Simulation summary

When the gas-phase protolysis TiBr3F + HF → TiBr2F2 + HBr is calculated with transition-state theory with Eckart tunneling on PBE0-D3(BJ)//ωB97X-D3(BJ) (remark: the same calculation in ωB97M-V missed its lab check on rates), the log₁₀[k_∞(100 °C)/(cm³ molec⁻¹ s⁻¹)] is -17.3, the log₁₀[k_∞(200 °C)/(cm³ molec⁻¹ s⁻¹)] is -16.4, the log₁₀[k_∞(300 °C)/(cm³ molec⁻¹ s⁻¹)] is -15.8 and the log₁₀[k_∞(400 °C)/(cm³ molec⁻¹ s⁻¹)] is -15.3.
We ran PBEsol on HSE06 geometries on the Ag_Zn-Va_O associate in wurtzite ZnO (P63mc, hexagonal) (charge 0, spin 1/2, about Cs symmetry, nucleus: Ag with 3 O at 2.33 to 2.34 Å, part of the defect and with the most spin) (remark: transition-metal guests' couplings missed their lab check; this charge is never the stable one) and found that its ¹⁰⁷Ag dipolar hyperfine coupling T (A_∥ = a_iso + 2T) is -8.91 MHz.
We ran HSE06 on r2SCAN geometries on a Ga atom (bonded to 4 O at 1.83 to 1.88 Å) (the 4th highest in coupling of 5 such) in amorphous multicomponent oxide with In, Ga and Zn cations in a mole ratio of 2:3:1 (defect-free, melt-quenched sample 3) (remark: such values missed their lab check; a learned potential made the glass) and found that its C_Q (e²qQ/h) of ⁷¹Ga is 12.4 MHz.
We ran HISS on P_In in zinc-blende InP (total magnetization (μB): 0 for q = +2, 1 for q = +1) (remark: such values missed their lab check) and found that its PL FWHM (0 K, electron capture, initial charge +2) is 0.13 eV and its 0 K emission peak width (FWHM) for capture of a VBM hole by the +1 charge state is 0.25 eV.
When a Zn atom (bonded to 4 O; 3.78 Å from the defect) at interstitial H (charge -1; as H on metal; nearest metals Zn at 1.6 Å, Zn at 1.8 Å, Ga at 3.1 Å, Ga at 3.2 Å and Zn at 3.3 Å) in amorphous oxide of Ga and Zn in the atomic ratio 1:1 is calculated with r²SCAN (remark: such values missed their lab check; a learned potential made the glass; usually not the lowest form at this charge), the nuclear quadrupole coupling constant C_Q of ⁶⁷Zn is -9.9 MHz and the asymmetry η_Q of the quadrupole coupling tensor is 0.73.
We ran r2SCAN ΔSCF on r2SCAN+rVV10 geometries on a surface Hf atom (bonded to 6 O and H; 1.2 Å below the adsorbate-free surface's top heavy atom) beside reacted B2H6 (split into BH2 (on Hf and O) and BH4 (on Hf)) on bare m-HfO2(001) surface (areal coverage of 0.95 per square nanometer) (remark: its lab check passed, but had no case like this; the surface is metastable, as it has a lower form; other products may be lower; less sure for a transition metal in a compound) and found that its Hf 4f7/2 binding energy shift relative to the substrate peak is 0.23 eV, its initial-state contribution to the Hf 4f7/2 core-level shift relative to the substrate peak is 0.11 eV and its final-state (screening) contribution to the Hf 4f7/2 binding energy shift from the substrate line is 0.12 eV.
When the initial intermediate in aqueous-phase Ti–O bond breaking by HF2⁻ in the Ti(OH)3–OTi(OH)3 cluster model of TiO2 (no further explicit waters, etchant at 1 mol/L, a path on which the metal first binds the new group; at this point: with the bond whole and a new group other than water on the metal) is calculated with B3LYP-D4/C-PCM, the Ti-O bond distance (bond to the leaving group) is 1.816 angstrom, the new-bond length d(Ti–F) is 1.834 angstrom and the angle of the new bond relative to the bond to the leaving group is 99 degrees.
We ran PBEsol on r2SCAN+rVV10 geometries on an MFM capacitor at V = 0 (film: Pca21 Hf0.5Zr0.5O2 (001), both electrodes: TiN (111) with Ti termination) (8 cation planes, ordered alloy model, TiN in the rock-salt structure strained to fit the film, abrupt interfaces with a single polar domain, P counted from cubic fluorite, top-interface first electrode plane with its metal swapped for Ru, polarized toward the top interface) (remark: not checked against measurements; the reference film became distorted at an interface) and found that its modification-induced shift of the top electron barrier height relative to the unmodified interface is 2.08 eV.
We ran r2SCAN molecular dynamics on one impact of a neutral 25 eV H atom on clean Si(100)-p(2×2) (buckled dimers) + 13.5 F/nm² (θ_i = 0°, aimed at a spot 0.1 Å from the highest-lying Si atom, trajectory line 1.30 Å from F lying 0.8 Å above the top and 1.50 Å from F lying 0.6 Å above the top, T = 0 K, depth counted down from the host's highest atom, negative above it) (remark: the pseudopotentials make the closest collision's repulsion too low; one trajectory, not a mean) and found that its distance from the projectile to the nearest atom at 5.7 fs is 1.22 angstrom, its distance from the projectile to the nearest atom at 6.7 fs is 1.71 angstrom, its distance from the projectile to the nearest atom at 7.7 fs is 2.17 angstrom and its distance from the projectile to the nearest atom at 8.6 fs is 2.70 angstrom.
When SiH4 on the Si/Ti-terminated C54 TiSi2(131) surface (a < b < c setting) is calculated with r2SCAN+rVV10//rev-vdW-DF2 (remark: the same calculation in rev-vdW-DF2 missed its lab check; some starts fell apart, so it may be short-lived), the adsorption energy, with more negative values meaning stronger binding is -1.18 eV.
When (Na, B)-codoped w-ZnO with Na on 8.33% and B on 8.33% of cation sites (fully relaxed, single Zn40Na4B4O48 SQS) is calculated with GGA-PBEsol (remark: the same calculation in r2SCAN+rVV10 missed its lab check), the ε_∞,⊥ is 4.61 and the high-frequency dielectric constant parallel to the c axis is 4.68.
We ran r2SCAN+rVV10 on initially bare 4H-SiC(11-20), after adsorbing 14.9 HF per nm² (1.07 nm² cell) (remark: a rebuilt layer, which a real surface needn't reach) and found that its number of broken back bonds per cell is 14.
When Co_i in orthorhombic PbZrO3 is calculated with r²SCAN (remark: a lower state may be missing), the unpaired-spin count for q = -3 is 0.0, the Co site-projected magnetic moment inside the PAW augmentation sphere, defect charge +5 is 1.52 Bohr magnetons, the Co site-projected magnetic moment inside the PAW augmentation sphere, defect charge +3 is 1.66 Bohr magnetons, the Co site-projected magnetic moment inside the PAW augmentation sphere, defect charge +2 is 0.86 Bohr magnetons, the Co site-projected magnetic moment inside the PAW augmentation sphere, defect charge +1 is 1.81 Bohr magnetons and the Co site-projected magnetic moment inside the PAW augmentation sphere, defect charge 0 is 1.18 Bohr magnetons.
We ran ωB97M-V//ωB97X-D3(BJ) on the vapor-phase conversion of RuCl2(CO)2 into Ru(NH2)2Cl2(CO)2 via N2H4 oxidative addition (remark: spin-contaminated) and found that its Eckart tunneling correction factor for the highest transition state at 100 °C is 1.4, its Eckart tunneling correction factor for the highest transition state at 200 °C is 1.2, its Eckart tunneling correction factor for the highest transition state at 300 °C is 1.2 and its Eckart tunneling correction factor for the highest transition state at 400 °C is 1.1.
When the etch step (*O)3Si(OCH3) + HF(g) + HF(g) → (*O)2SiF(OCH3) + *OH + HF(g) (HF breaking the Si-O back bond, with a second HF as the proton's relay) on α-cristobalite SiO2(101) with 4.9 OCH3 per 100 Å² (1.63 nm² supercell) is calculated with HSE06-D3(BJ)//r2SCAN+rVV10, the position of the slab's lowest empty electronic level after the step and loss of any gaseous product (vacuum level set to zero) is -0.64 eV.
When I loss from SiH2I2* to give SiH2I* and I* on the Si-terminated (110) facet of Mo3Si already carrying 8.9 Si adatoms per nm² (1.35 nm² surface supercell) is calculated with RPBE//rev-vdW-DF2 (remark: DFT didn't follow the whole path; it binds differently on the clean surface), the transition-state destabilization relative to the clean surface, both energies referenced to the gas (positive = less stable) is 1.59 eV.